| Crystal | Symmetry | Functional | Result |
|---|---|---|---|
| HfNiAl | P-62m | DFT-r2SCAN | magnitude of e²qQ/h at the Al site 3.15 MHz; highest NQR transition frequency for Al 0.931 MHz |
| orthorhombic NbICl3 | Immm, orthorhombic | r²SCAN+rVV10 | energy spacing of the two uppermost valence bands 0.57 eV |
| rhombohedral Li8IrO6 | R-3, rhombohedral | DFT-r2SCAN | energy separation to the next valence band of the same spin 0.01 eV |
| Tl2PtBrCl3 | Amm2 | r²SCAN+rVV10 | CBM effective mass 0.71 m_0 |
| tetragonal LaPtIn6 | P4/mmm, tetragonal | DFT-r2SCAN | CIELAB lightness L* 83; color coordinate a* 0.00; colour coordinate b* -2; chroma (C*_ab) 2 |
| orthorhombic Y3Mg2AgAu3 | Amm2, orthorhombic | DFT-r2SCAN | imaginary part of the interband dielectric function at 0.5 eV 89; imaginary part of the interband dielectric function at 0.75 eV 48; imaginary part of the interband dielectric function at 1 eV 33; imaginary part of the interband dielectric function at 1.25 eV 22; imaginary part of the interband dielectric function at 1.5 eV 15; imaginary part of the interband dielectric function at 2 eV 18 |
| tetragonal MgCu5Ga2 | P4/mmm, tetragonal | DFT-r2SCAN | ⟨V_Bader⟩(Mg) 5.2 Å^3; ⟨V_Bader⟩(Cu) 13.7 Å^3; ⟨V_Bader⟩(Ga) 15.1 Å^3 |
| Ni6Cu3Al | P21/m | DFT-r2SCAN | ⟨q_Bader⟩(Ni) -0.35 e; ⟨q_Bader⟩(Cu) 0.03 e; ⟨q_Bader⟩(Al) 2.02 e |